Calculated properties

Pd-doped Σ5 (210)[001] symmetric tilt grain boundary of bcc Mo, one solute atom per 0.89 nm²
functional: RPBE
remark: only its sign in r2SCAN was checked against measurements
Rice-Wang change in the work of separation per solute atom (negative if embrittling) (solute at its most stable site on either fracture surface): -0.96 eV

wet-etch reaction in which aqueous HF$_2$⁻ cleaves the Si-N bond of SiH(NH$_2$)$_2$-NHSiH$_3$ (a molecular model of polysilazane or H-rich nitride), 3 further explicit waters, etchant at 1 mol/L, associative path
functional: ωB97M-V/SMD//B3LYP-D4
remark: this method missed its lab check; the change with temperature is unreliable; probably overstates the barrier, as another protonated group would leave first; ωB97M-V's Si-N barriers are far below those from measured etch rates
Gibbs energy barrier at 80 °C (largest rise from the reactants or any minimum reached first): 68.0 kJ/mol
log10 of the Eyring rate per bond in s⁻¹ (80 °C, 1 mol/L of etchant): 2.8

ZnO, V$_{Zn}$, charge +1, spin 3/2, about C3v symmetry, nucleus: Zn with 4 O at 1.91 to 2.00 Å, 3.29 Å from the atom with the most spin, mean of 3 alike
functional: DD-PBE0 on HSE06 geometries
quadrupole coupling eQVzz/h of ⁶⁷Zn: -11.6 MHz
net spin on the atom (in its Voronoi cell): 0.001 electrons

transition state for N penetration into the Ir(111) surface, 1.7 N atoms/nm², between its most stable site on the surface and that up to 2.15 Å deep
functional: rev-vdW-DF2
height of N above the clean surface's top atoms: -0.17 Å
distance from N to the nearest Ir: 1.89 Å
Bader charge of N: -0.84 e

clean InP(001) with the (2×4) mixed-dimer reconstruction, reaction In(CH3)3(g) → In(CH3)2* + CH3* (dissociative adsorption; In(CH3)2 goes to the P atom and CH3 to the In atom) at the two atoms of one dimer (bare In and bare P), 2.77 nm² cell
functional: r2SCAN+rVV10
In-P distance at the transition state (a bond that the reaction forms): 2.66 Å
C-In distance at the transition state (a bond that the reaction forms): 2.51 Å
In-C distance at the transition state (a bond that the reaction breaks): 2.44 Å
lower bound on the transition state's imaginary frequency: 416 cm-1

low-density amorphous InGaZnO$_4$ (4.75 g/cm³), Zn atom (bonded to 4 O at 1.89 to 2.09 Å), defect-free, quenched sample 7
functional: r2SCAN with semicore states
remark: such values missed their lab check; a learned potential made the glass
quadrupole coupling C_Q of ⁶⁷Zn: 25.4 MHz

an adlayer of Cp on Rh(111), 1.57 nm² cell
functional: r2SCAN+rVV10//rev-vdW-DF2
remark: not checked against measurements; the slab's lower magnetic state isn't used
mean formation energy per adsorbate (0.6 per nm², against CH4(g) and H2(g)): 3.98 eV
mean formation energy per adsorbate (1.3 per nm², against CH4(g) and H2(g)): 4.05 eV
mean formation energy per adsorbate (1.9 per nm², against CH4(g) and H2(g)): 4.10 eV
mean formation energy per adsorbate (2.5 per nm², against CH4(g) and H2(g)): 4.16 eV
mean formation energy per adsorbate (3.2 per nm², against CH4(g) and H2(g)): 4.61 eV

H-covered Ge(110), reaction AsH3(g) + H* → AsH2* + H2(g) (exchange with a surface group; the two bonds swap partners) at a surface Ge atom, 1.36 nm² cell
functional: HSE06-D3(BJ)//r2SCAN+rVV10
remark: not checked against measurements
adsorption energy before reaction (negative if bound): -0.22 eV
reaction energy (from the separated reactants to the separated products): -0.60 eV
reaction energy (from the separated reactants to the adsorbed products, before desorption): -0.66 eV
desorption energy of the gaseous product: 0.06 eV

OH-terminated m-HfO$_2$($\bar{1}$11) (terminal OH: 2.3 nm⁻², bridging OH: 2.3 nm⁻²), surface O atom (bonded to H and Hf, and to Hf of the adsorbate; 0.1 Å above the adsorbate-free surface's top heavy atom) beside intact adsorbed HfF4, coverage 0.76 per nm²
functional: r2SCAN on r2SCAN+rVV10 geometries
Bader charge of O (ground state): -1.31 e
Bader charge of O (with the core hole, counting its charge): -0.80 e

reaction Ru(chd)(CO)3* + O* → Ru(CO)3* + cyclo[CH(O)CH2CH2CHCHCH]* on Ru(0001) precovered with 7.5 O per nm², 1.59 nm² cell, chd: 1,3-cyclohexadiene
functional: optB88-vdW//rev-vdW-DF2
remark: the same calculation in rev-vdW-DF2 missed its lab check on clean surfaces' barriers; the barrier may be too high, as the path starts above the reactants' lowest state; only an estimate, as no saddle converged; the clean surface's cell may differ in width; the clean surface's value is doubtful
energy of the transition state less that on the clean surface, both relative to the gas: 2.61 eV

the gas-phase dissociative ionization e⁻ + GaMe2(CF3) → GaMe(CF3)⁺ + CH3 + 2 e⁻
functional: B2GP-PLYP-D3(BJ)//ωB97X-D3(BJ)
remark: not checked against measurements
thermochemical threshold energy at 0 K: 10.21 eV

dipolar dissociation (DD) channel e⁻ + Mo(CO)₃(PF₃) → [PF₃]⁻ + [Mo(CO)₃]⁺ + e⁻ (gas phase)
functional: B2GP-PLYP-D3(BJ)//ωB97X-D3(BJ)
remark: not checked against measurements
thermochemical threshold energy at 0 K: 10.15 eV

a-SiO$_2$ (4.1 OH/nm²), reaction O-H* + Mo(NMe2)4 → O-Mo(NMe2)3* + HNMe2 (Mo(NMe2)4 = tetrakis(dimethylamido)molybdenum) at a full inhibitor layer of (dimethylamino)trimethylsilane (bound by SiMe3(NMe2) + H* → SiC3H9* + C2H7N; 2.8 per nm²), less one molecule per cell,, 1.45 nm² cell
functional: HSE06-D3(BJ)//r2SCAN+rVV10
remark: not checked against measurements; its electronic state is in doubt; one patch of a glass that a learned potential made; the slab has a lower form
reaction energy (from the separated reactants to the adsorbed products): -0.97 eV

polar orthorhombic (Pca21) Hf0.25Zr0.75O2, stress-free, one quasi-random Zr24Hf8O64 cell, uniform polarization reversal with oxygen crossing the cation planes, through Pbcm
functional: PBEsol
remark: not checked against measurements
switching barrier: 143.6 meV per formula unit
spontaneous polarization (half the charge switched along c): 66.6 μC/cm²

gaseous SiCl2(C2H4), name: dichloro(ethylene)silicon
functional: CCSD(T)//ωB97X-D3(BJ)
remark: not checked against measurements
vertical ionization energy: 9.57 eV
adiabatic ionization energy: 8.62 eV
adiabatic electron affinity (the anion is rearranged): 0.62 eV
anion vertical detachment energy (the anion is rearranged): 2.72 eV

5-layer stack of MoS2 in AbA CaC AbA CaC AcA stacking, sites lettered from the bottom, anions in capitals
functional: optB86b-vdW
remark: not checked against measurements
spacing between the facing atomic planes of layers 1 and 2 (from the bottom): 3.037 Å
spacing between the facing atomic planes of layers 2 and 3 (from the bottom): 3.035 Å
spacing between the facing atomic planes of layers 3 and 4 (from the bottom): 3.035 Å
spacing between the facing atomic planes of layers 4 and 5 (from the bottom): 3.060 Å

gas-phase ion-pair formation e⁻ + Ir(MeCp)(CO) → Ir(CO)⁺ + MeCp⁻ + e⁻
functional: r2SCAN-D4//ωB97X-D3(BJ)
remark: not checked against measurements; a ground state's spin is unsure
thermochemical threshold energy at 0 K: 10.44 eV

excess Cu atom in non-crystalline As$_2$Se$_3$, charge +1, Fermi level at mid-gap, mean over cells' lowest sites
functional: r2SCAN
remark: not checked against measurements; a learned potential made the glass; the guest binds to a flaw of the glass in some cells
solution energy (against bulk Cu): 0.00 eV
solution energy (against a free Cu atom): -3.90 eV

aqueous [TiO(C2H4O2)(H2O)4]²⁺, octahedral, singlet, ligand bound by 1 carboxyl O, protonated at carboxyl O; ligand, in any protonation state: acetate
functional: ωB97M-V/SMD//B3LYP-D4 with 12 explicit outer waters
total intrinsic atomic orbital charge on the outer waters: 0.69 e

strontium-doped ZrO$_2$ in the polar Pca2_1 phase, Sr on 3.12% of cation sites with compensating V_O on 1.56% of O sites, clamped to the polar phase's (111) plane at -3% biaxial strain, in its own lowest orientation, one quasi-random Zr31SrO63 cell
functional: PBEsol
remark: not checked against measurements
shortest edge of the pseudocubic cell: 5.018 Å
middle edge of the pseudocubic cell: 5.038 Å
longest edge of the pseudocubic cell: 5.201 Å

bare W(110) slab, tetrakis(dimethylamido)hafnium adsorbed on a full inhibitor layer of CF3COOH (bound by CF3COOH → C2OF3* + O* + ½ H2; 3.4 per nm²), 1.48 nm² cell
functional: transition-state theory on r2SCAN+rVV10
remark: not checked against measurements; the adsorbed precursor is ionized, so this holds only at about one per cell; with estimated vibrations
Arrhenius activation energy of molecular desorption (250 °C): 1.20 eV
log10 of the prefactor of molecular desorption in s⁻¹ (250 °C): 19.1
log10 of the rate constant of molecular desorption in s⁻¹ (150 °C): 4.8
log10 of the rate constant of molecular desorption in s⁻¹ (250 °C): 7.5
log10 of the rate constant of molecular desorption in s⁻¹ (350 °C): 9.4

clean RuAl(110) surface, surface Ru atom (bonded to H, 6 Al and 4 Ru, and to C and Pt of the adsorbate; 0.2 Å above the adsorbate-free surface's top heavy atom) beside intact adsorbed Pt(MeCp)Me3, coverage 1.00 per nm²
functional: RPBE ΔSCF on r2SCAN+rVV10 geometries
remark: its lab check passed, but had no case like this; partly dissociated, with a bond stretched by over 18%; its calibration, in a metal, may not carry over; at best metastable, as a reacted form is lower
core-level Ru 3d5/2 binding energy (from the Fermi level, calibrated to one measured line): 279.13 eV

amorphous Si3N4 with 4.3 NH2 and 4.3 NH per nm², reaction N-H* + Ru(EtCp)(dmpd) → N-Ru(EtCp)* + Hdmpd (Ru(EtCp)(dmpd) = (2,4-dimethylpentadienyl)(ethylcyclopentadienyl)ruthenium), 1.16 nm² cell, gas at 10 Pa
functional: transition-state theory on optB88-vdW//r2SCAN+rVV10
remark: not checked against measurements; its edge-sharing tetrahedra may be unusually reactive; one patch of a glass that a learned potential made; the slab has a lower form
Arrhenius activation energy of desorption of the gaseous product (250 °C): 1.74 eV
log10 of the rate constant of desorption of the gaseous product in s⁻¹ (250 °C): 3.3

Se-site N2 substitutional in a freestanding trigonal-prismatic (2H) MoSe2 monolayer
functional: r2SCAN+rVV10 + spin-orbit coupling
remark: the same atoms are lower as another defect; such values missed their lab check
transition level above valence band (+1/0): 0.08 eV
transition level below conduction band (+1/0): 1.38 eV
transition level relative to the vacuum level (+1/0): -5.40 eV
transition level above valence band (0/-1): 1.55 eV
transition level below conduction band (0/-1): -0.09 eV
transition level relative to the vacuum level (0/-1): -3.93 eV

a stack of pseudomorphic Si on Si0.75Ge0.25(001), interface 1
functional: HISS
remark: not checked against measurements
conduction band offset (CBM of Si less that of Si0.75Ge0.25): -0.20 eV

CH(CH$_2$CH$_3$)CH$_2$CH$_2$CH$_2$CH$_2$ ring adsorbed on Al/Co-terminated CoAl(110)
functional: r2SCAN+rVV10//rev-vdW-DF2
remark: the same calculation in rev-vdW-DF2 missed its lab check on binding energies; the slab's lower magnetic state isn't used
harmonic free energy of adsorption at 10 Pa (200 °C): 0.40 eV
harmonic free energy of adsorption at 10 Pa (300 °C): 0.67 eV
harmonic free energy of adsorption at 10 Pa (400 °C): 0.93 eV

V_O defect in amorphous Ga-Zn oxide, Ga/Zn = 1/5, mean over samples
functional: HSE06
remark: a learned potential made the glass; not checked against measurements; the RPA puts such levels lower in energy
transition level below conduction band (+2/0, between each charge's most stable site): 0.06 eV

3C-SiC, Ti$_{Si}$, neutral, 1e20 defects/cm³
functional: r2SCAN + T-matrix and Boltzmann transport
remark: this method missed its lab check; may not be converged in the phonon mesh
reduction of the lattice thermal conductivity at 300 K: 44 %
added thermal resistivity at 300 K: 1.6 m K/kW

a regular Zn-O bond near the interface of amorphous HfO2 on amorphous InGaZn4O7, 0.2 Å into the amorphous HfO2 from interface 1, total charge 0, reaction: Zn-O + H2 → Zn-H + H-O
functional: HISS
remark: one path at one site in one model; an end point may not be fully relaxed; not checked against measurements
reverse barrier: 1.05 eV

gaseous SiF(NH2), name: amidofluorosilicon
functional: r2SCAN-D4//ωB97X-D3(BJ)
remark: not checked against measurements
vertical ionization energy: 9.49 eV
adiabatic ionization energy: 9.05 eV

Ta$_2$Si in I4/mcm, Si$_{Ta}$
functional: r2SCAN + dilute-defect thermodynamics
remark: not checked against measurements
effective formation energy at low temperature (stoichiometric crystal): 2.71 eV

gaseous YCp3⁻, doublet, anion of: tris(cyclopentadienyl)yttrium
functional: ωB97X-D3(BJ)
remark: more diffuse functions might bind the anion more
Hirshfeld charge on the Y atom: 0.38 e
Hirshfeld charge on each cyclopentadienyl ligand: -0.46 e
Hirshfeld spin population on the Y atom: 0.58
Hirshfeld spin population on each cyclopentadienyl ligand: 0.14